Computed values

## Ga₃IrEu in Pm3̄m
r²SCAN results
formation energy: -0.62 eV per atom

## Ni2In-type GaPtMn
r²SCAN results
formation energy: -0.66 eV per atom